Within RPBE//r²SCAN+rVV10, the etch step (*Si)SiF3 → *SiF + SiF2(g) (SiF2 leaving; once the site has reacted with 2 HF) on Si(111) with every top Si atom bearing a single H (1.15 nm² cell) (remark: r2SCAN+rVV10 missed its lab check on desorption) is found to have a ΔEr for forming the separated products of 1.24 eV and a ΔE_des of the gaseous product of -0.15 eV. Within HSE06-D3(BJ)//r²SCAN+rVV10, the reaction O-H* + MoOCl4 → O-MoOCl3* + HCl on a-WO3 surface (4.1 OH nm⁻²) representing the native oxide of tungsten (1.46 nm² cell) (remark: not checked against measurements; one patch of a glass that a learned potential made) is found to have an E(adsorbed products) − E(separated reactants) of -0.69 eV, an energy of the separated products relative to the separated reactants of -0.51 eV and an energy required to desorb the gaseous product of 0.19 eV. Within r²SCAN+rVV10//rev-vdW-DF2, the surface reaction CoH(PF3)4_ads + H_ads → Co(PF3)4_ads + H2_ads on Si-terminated CoSi2(111) (remark: this method puts whole depositions too far uphill; the surface itself rearranges) is found to have a ΔE_rxn (species adsorbed separately) of 1.26 eV. Within r²SCAN+rVV10, the reaction 2 As (top layer) → As2(g) + a dimer vacancy (desorption of a group V dimer) at the two atoms of one dimer (bare As and bare As) on clean Si(001)-2×1, strained by −3.0% in its plane, with its top layer of As (2.22 nm² cell) (remark: not checked against measurements; for the first to leave a perfect terrace) is found to have a ΔE to the non-interacting products (reaction energy) of 6.00 eV. Within HSE06-D3(BJ)//r²SCAN+rVV10, the reaction O-H* + RuCpEt(CO)2 → O-Ru(C5H5)(CO)2* + C2H6 (RuCpEt(CO)2 = dicarbonyl(cyclopentadienyl)(ethyl)ruthenium) at a full inhibitor layer of bis(dimethylamino)dimethylsilane (bound by SiMe2(NMe2)2 + H* → SiC4H12N* + C2H7N; 0.7 per nm²) on methylated amorphous SiO2 (a model of SiOCH), with 2.8 Si-CH3 and 1.4 OH per nm² (1.45 nm² cell) (remark: not checked against measurements; one patch of a glass that a learned potential made; the slab may have a lower form) is found to have an E(adsorbed products) − E(separated reactants) of -0.24 eV. Within r²SCAN+rVV10, the reaction MoCl5 → MoCl4* + Cl* at a full inhibitor layer of butanoic acid (bound by nPrCOOH + OH* → C4H7O2* + H2O; 4.5 per nm²), less one molecule per cell, on amorphous Al2O3 surface with an OH density of 7.2 nm⁻² (1.11 nm² cell) (remark: not checked against measurements; one patch of a glass that a learned potential made; the reference layer relaxed to a lower form; the slab has a lower form) is found to have an E(adsorbed products) − E(separated reactants) of -0.33 eV. Within RPBE//rev-vdW-DF2, NBN* dissociation to BN* + N* at the (111) surface of rhodium (remark: not checked against measurements) is found to have a ΔE_rxn (species adsorbed separately) of -0.28 eV. Within r²SCAN+rVV10//rev-vdW-DF2, loss of one I atom from adsorbed SiIOH to the surface, forming SiOH* and I*, on Si-terminated WSi2(112) in the tetragonal phase (remark: not checked against measurements) is found to have a ΔE_rxn (species adsorbed separately) of -0.29 eV.